Computed values

compound & system & theory & remark & work function Φ [eV] & ΔΦ relative to the unmodified surface [eV] \\
\hline
initially clean Ir(100) after adsorption of 3.4 Cl atoms per nm² & 1.18 nm² cell & r2SCAN+rVV10 & this method missed its lab check on level shifts & 5.52 & -0.21 \\